We ran BLYP on Co5PdNi (Cm) and found that its N(E) within ~0.2 eV of EF is 1.115 states/eV per atom, its degree of spin polarisation around EF is -74.24 % and its highest spin moment of any atom is 1.730 Bohr magnetons.
When LiNiPO4 (R-3) is calculated with DFT-PBEsol (remark: doubtful: it includes the strain energy of another functional's geometry), the E_f is -1.81 eV/atom.
We ran DFT-PBEsol on RuSi2 (Fm-3m) (in the CoSi2 lattice) (remark: without LO-TO splitting) and found that its maximum zone-center phonon frequency (no LO-TO splitting) is 401 cm-1.
We ran DFT-PBE on TiWNb3Ru5 (Pm) and found that its computed band-gap energy is 0.00 eV.
We ran DFT (r2SCAN) on TaWSi2C4 (P3m1) (-2.4% biaxial strain in the (0001) plane) and found that its volume is 11.5 Å^3/atom.
We ran PET-OMAD-S (machine-learned potential) on wurtzite silicon carbide and found that its K0 is 213 GPa. When SiC (phase not stated) is measured, the bulk modulus is 224 GPa.
We ran revPBE on In3I2Br (P-6m2) and found that its computed band-gap energy is 1.17 eV.
When PdPt2NiSi4 (Pm) (+4.5% shear strain between [001] and [100]) is calculated with DFT (r2SCAN), the nearest-neighbor distance averaged over all atoms is 2.347 Å, the min. Pd–1NN distance is 2.311 Å and the longest Pd–neighbour distance in the first coordination sphere is 2.870 Å.
We ran DFT-PBE on HfVGe2 (R-3m) (in the HfTiGe2 lattice) and found that its nearest-neighbor distance averaged over all atoms is 2.618 Å and its average V-site bond length (6 nearest neighbors) is 2.576 Å.
We ran DFT-PBE on SnTiC2 (R-3m) (under biaxial strain of -1.2% in the (0001) plane) and found that its N(E) within ~0.2 eV of EF is 0.239 states/eV per atom, its mean Fermi speed is 5.289 10⁵ m/s, its strain energy Es is 4.820 meV per atom and its average in-plane stress (tensile positive) is -5.293 GPa.
We ran optB88-vdW on VN (P63mc) (+1.5% biaxial strain in the (0001) plane, other dimensions held) and found that its computed band-gap energy is 0.00 eV. As measured, unstrained VN (NaCl type, Fm-3m) has a band gap of 0 eV (a metal, no gap).
When Al4SnO8 (C2/m) (-1.5% biaxial strain in the (001) plane) is calculated with DFT (r2SCAN), the computed band-gap energy is 4.41 eV.
We ran DFT-PBE on CrMoN2 (P3m1) (-3% [1-100] uniaxial strain) and found that its mean strain normal to the load axis is 0.696 %.
When NaNbSe2 (P63/mmc) is calculated with DFT-PBE, the computed band-gap energy is 0.49 eV.
When ZrTi3O8 (C222) (+1% uniaxial strain along [010]) is calculated with GFN1-xTB (tight binding), the volume is 10.9 Å^3/atom.
We ran DFT (LDA) on LiBiO3 (R-3c) (on the lattice of LiNbO3) (remark: doubtful) and found that its direction-averaged hole mass mh (harmonic mean) is 0.906 m₀.